DFT results

[r2SCAN + T-matrix and Boltzmann transport] α-Ga2O3 (R-3c), C on O's site, charge +4, C relaxed off the site, like an interstitial beside a vacancy, no free-carrier scattering, 1e20 defects/cm³ (remark: this method missed its lab check on dopants that give free carriers): average phonon-defect scattering rate at 1.5 THz due to the mass difference only = 0.00068 ns⁻¹, average phonon-defect scattering rate at 2 THz due to the mass difference only = 0.0021 ns⁻¹, average phonon-defect scattering rate at 3 THz due to the mass difference only = 0.0091 ns⁻¹, average phonon-defect scattering rate at 4 THz due to the mass difference only = 0.024 ns⁻¹, average phonon-defect scattering rate at 6 THz due to the mass difference only = 0.020 ns⁻¹, average phonon-defect scattering rate at 8 THz due to the mass difference only = 0.26 ns⁻¹
[r2SCAN-D4//ωB97X-D3(BJ)] CuCl(NH3) → CuCl + NH3 (gas phase) (remark: not checked against measurements): dissociation energy at 0 K = 1.97 eV
[PBEsol] NiAs-type IrSn (P63/mmc) (remark: not checked against measurements): product of bulk resistivity and electron mean free path for current along a, with constant mean free path = 9.82 ×10⁻¹⁶ Ω m², ρ₀λ product along c (constant mean free path approximation) = 14.2 ×10⁻¹⁶ Ω m², (ρ₀λ)_avg, average over transport directions, constant mean free path = 10.9 ×10⁻¹⁶ Ω m²
[ωB97M-V//ωB97X-D3(BJ)] gaseous BCl2(NEtMe), name: dichloro(ethylmethylamino)borane (remark: not checked against measurements; the ion is at best metastable; a dipole-bound anion wouldn't show in this basis): EA (adiabatic) = -0.75 eV
[B2GP-PLYP-D3(BJ)//ωB97X-D3(BJ)] gas-phase negative ion formation via e⁻ + SiFClI2 → SiClI2⁻ + F (remark: not checked against measurements): thermodynamic threshold (T = 0 K) = 3.12 eV
[r2SCAN with semicore states] amorphous In-Ga-Zn oxide (In:Ga:Zn = 4:1:1), O atom (bonded to 3 In and 1 Zn at 2.08 to 2.21 Å), defect-free, quenched sample 3 (remark: such values missed their lab check; a learned potential made the glass): ¹⁷O QCC (C_Q) = 2.41 MHz
[LDA] polar orthorhombic (Pca21) ZrO2 with Sr on 3.12% of the cation sites and Mo on 3.12% of the cation sites, stress-free, one quasi-random Zr30SrMoO64 cell, single domain, axis 1 the long one and 3 along the polarization as counted from fluorite (remark: not checked against measurements): elastic stiffness constant C44 = 82 GPa, elastic stiffness constant C55 = 86 GPa, elastic stiffness constant C66 = 122 GPa
[r2SCAN+rVV10] bare W(110), reaction Ru(tmm)(CO)3 → Ru(tmm)(CO)2* + CO* (Ru(tmm)(CO)3 = tricarbonyl(trimethylenemethane)ruthenium) at a full inhibitor layer of trimethoxy(propyl)silane (bound by Si(nPr)(OMe)3 → SiC5H13O2* + CH2O* + ½ H2; 2.0 per nm²), 1.48 nm² cell (remark: not checked against measurements; other bonds change too; the inhibitors move aside, over an unknown barrier; the top may be a constrained point on the way into the layer): apparent activation energy relative to the separated reactants = 1.09 eV, ΔE_TS = E_TS(with inhibitor) − E_TS(without inhibitor), best site on each surface = 6.82 eV
[r2SCAN+rVV10] atomic Cl adsorbed on 4H-SiC(0001), with one H on each top Si atom, adsorbate loading of 1.02 per nm² (remark: at best metastable, as a reacted form is lower in r2SCAN+rVV10; a bond of the surface opens): shortest bond length between an Cl atom of the adsorbate and an Si atom of the surface = 2.09 Å
[r2SCAN-D4/SMD//B3LYP-D4] H3PO4 attack on a Ga(OH)2(H2O)-NHGa(OH)2(H2O) cluster representing GaN with Ga–N bond rupture in aqueous medium, 3 additional explicit waters, etchant concentration 1 mol/L, via initial coordination of the entering group to the metal (remark: this method missed its lab check; includes the metal's uptake of water; the metal may hold too few waters; forms with a further bridge, which can be much lower, were left out): ΔG of the reactant complex vs. separated reactants (25 °C) = -32.1 kJ mol⁻¹, free energy at 25 °C of the intermediate with the bond unbroken and a new non-aqua ligand on the metal centre, relative to the isolated reactants = -60.6 kJ mol⁻¹, ΔG(TS2, Ga–N cleavage + H transfer) vs. separated reactants at 25 °C = 7.5 kJ mol⁻¹, free energy of the product complex with respect to the isolated reactants at 25 °C = -70.1 kJ mol⁻¹
[scalar-relativistic r2SCAN] free pair of neutral indium and barium atoms, lowest state found, E_int/V_nn, with V_nn the nuclear repulsion energy (remark: not checked against measurements): screening function χ at an internuclear separation of 0.8 Å = 0.0153, screening function χ at an internuclear separation of 0.9 Å = 0.0109, screening function χ at an internuclear separation of 1 Å = 0.00770, screening function χ at an internuclear separation of 1.1 Å = 0.00551, screening function χ at an internuclear separation of 1.2 Å = 0.00401, screening function χ at an internuclear separation of 1.3 Å = 0.00298
[HSE06] α-quartz SiO2 (P3221), C_Si–O_i, charge +1, spin 1/2, about C1 symmetry, nucleus: Si with 4 O at 1.59 to 1.71 Å, 2.44 Å from the atom with the most spin (remark: the isotropic part lacks core polarization): eigenvalue of A(²⁹Si) closest to zero = 7.43 MHz, median-magnitude eigenvalue of A(²⁹Si) = 8.71 MHz, largest-magnitude principal component of A(²⁹Si) = 9.96 MHz
[HISS] diamond cubic Si (Fd-3m), Sc_i defect, N↑ − N↓ equivalent to 0 μB at q = +3 and 1 μB at q = +2 (remark: this method missed its lab check): (2+/3+) triple donor level above the valence band = 0.24 eV, (2+/3+) triple donor level below the conduction band = 1.18 eV
[r2SCAN] Chevrel-phase Mo3S4, r2SCAN-relaxed structure: G/A (ballistic) across (0001) = 0.223 ×10¹⁵ S/m², G/A (ballistic) across (10-10) = 0.204 ×10¹⁵ S/m², G/A (ballistic) across (11-20) = 0.205 ×10¹⁵ S/m², G/A (ballistic) across (10-11) = 0.211 ×10¹⁵ S/m²
[r2SCAN+rVV10] gaseous bis(acetylacetonato)platinum (Pt(acac)2), C atom (bonded to H and 2 C; one of 2 alike), gas phase, single molecule: d_C-H = 1.08 Å, C–C bond length = 1.40 Å
[transition-state theory on rev-vdW-DF2//r2SCAN+rVV10] clean Mo(110), reaction Mo(MeCp)(CO)2(NO) → O* + C8H7MoNO2* (Mo(MeCp)(CO)2(NO) = dicarbonyl(methylcyclopentadienyl)(nitrosyl)molybdenum) at a full inhibitor layer of butanethiol (bound by BuSH → C4H9S* + ½ H2; 5.9 per nm²), less one molecule per cell,, at a gas pressure of 10 Pa, in a 1.54 nm² simulation cell (remark: not checked against measurements; from a constrained structure, not a true saddle; the inhibitors move aside, over an unknown barrier; the rate leaves out the wait in a deeper state, so may be far too fast; the top may be a constrained point on the way into the layer; with estimated vibrations): log10(r_net / s⁻¹) per site at 150 °C, competing reactions neglected = -12.6, log10(r_net / s⁻¹) per site at 250 °C, competing reactions neglected = -10.6, log10(r_net / s⁻¹) per site at 350 °C, competing reactions neglected = -9.2
[RPBE ΔSCF on r2SCAN+rVV10 geometries] pristine TiN(100), Cl atom (bonded to Ti of the surface; one of 2 alike) of reacted Cl2 (split into 2 × Cl (on Ti)), coverage = 0.86/nm2 (remark: its lab check passed, but had no case like this; other products may be lower): Cl 2p3/2 XPS peak position on a Fermi-referenced binding-energy scale calibrated with one measured line = 197.99 eV
[PBEsol on rescaled r2SCAN geometries] Rh (Fm-3m), freestanding 1.76-nm-thick (111)-oriented thin film, 8-atomic-layer slab, ordered H adsorption on the top side at a coverage of 8 × 10¹⁴ atoms/cm² (remark: not checked against measurements; for the clean film: the relaxation wasn't fully converged): E_ads per H atom (vs. ½ H2, negative = exothermic, ZPE excluded) = -0.72 eV
[PBE0-D3(BJ)//ωB97X-D3(BJ)] the gas-phase dissociation OsH2 → OsH + H (remark: not checked against measurements): dissociation energy at 0 K = 2.86 eV
[LAK on r2SCAN geometries] amorphous In-Ga-Zn-O (In:Ga:Zn = 1:3:6), Ga atom (neighbours O at 1.89, 1.90, 1.94 and 2.08 Å; H at 1.64 Å; nearest metal Zn at 2.76 Å; 1.64 Å from the defect) at interstitial H (charge -1; as H on metal; nearest metals Ga at 1.6 Å, Zn at 1.9 Å, Ga at 2.5 Å, Zn at 3.2 Å and Zn at 3.5 Å) (remark: such values missed their lab check; a learned potential made the glass; usually not the lowest form at this charge): ⁷¹Ga C_Q = 23.5 MHz, electric field gradient asymmetry parameter = 0.65
[r2SCAN] hafnon (HfSiO4), B_Si–F_O, charge 0, Cs symmetry, local vibrational mode: the highest of 3 (remark: its lab check passed, but had no case like this): harmonic frequency ω = 1215 cm-1, harmonic vibrational frequency with the defect's ¹¹B replaced by ¹⁰B = 1256 cm-1, harmonic vibrational frequency with ¹⁸O substituted for ¹⁶O at an O site 1.39 Å from the defect B atom = 1208 cm-1
[r2SCAN] Al-doped SiGe (F-43m, 7.3×10²⁰ cm⁻³, 3.12% of Ge sites substituted), ordered alloy, neutral dopants in a periodic supercell, undoped r2SCAN lattice parameters, without SOC (remark: not checked against measurements): undoped-host L-valley offset E_L − E_c = 0.421 eV, L-valley energy shift with respect to the CB edge due to doping = 0.025 eV
[HSE06] Si dangling bond back-bonded to three C atoms near the Al2O3/4H-SiC(0001) interface, 0.8 Å into the 4H-SiC from interface 1, the Si face, (0001), of 4H-SiC against Al2O3, total charge +1, reaction: Si-H → bare Si + H in a nearby bond (remark: one path at one site in one model; this method missed its lab check): energy of the transition state relative to the neutral passivated site alone and a hole at the valence edge of 4H-SiC = 2.30 eV
[B3LYP-D4/C-PCM] second transition state in the aqueous cleavage of the Si-O bond of Si(CH(CH3)2)(OH)2-OSiH3 (a cluster model of a low-k film or a silane's monolayer) by HF2⁻, 3 further explicit waters, etchant at 1 mol/L, associative path; at this point: Si-O breaks and H transfer: Si-O bond distance (bond to the leaving group) = 1.944 Å, magnitude of the imaginary wavenumber = 125 cm-1